First-principles data

| Formula | Symmetry | Case | Method | Remark | Formation enthalpy [eV per atom] |
|---|---|---|---|---|---|
| MoZnInF6 | P312 | - | PBEsol | - | -2.1 |
| monoclinic Sc6Pt4AlGa | C2/m, #12 | - | PBEsol | - | -1.0 |
| tetragonal CaSc4Pd5 | P4/mmm, #123 | - | PBEsol | - | -0.9 |
| monoclinic NbSn3S8 | C2/m, #12 | sheet, 1 layer | rVV10 | - | -0.5 |
| orthorhombic MgHf3N | Cmcm, #63 | - | HSE06 | doubtful: it includes the strain energy of another functional's geometry | -0.7 |
| rhombohedral Zn2SnGeO6 | R3, #146 | - | SevenNet-l3i5+D3(BJ) (machine-learned potential) | - | -1.6 |
| Ca6Cu6As3PSb2 | P-6 | - | N12 | doubtful: it includes the strain energy of another functional's geometry | -0.6 |
| NaLuPo2 | R-3m | - | r²SCAN | - | -1.2 |